1. tetragonal ordered Hf0.5Zr0.5IrSb [P-42m, no. 111]: PET-OMat-S (machine-learned potential) shear modulus (VRH average) 59.94 GPa, VRH Young's modulus 157.8 GPa, C11 228.6 GPa, C12 101.2 GPa, C13 101.1 GPa, C33 222.1 GPa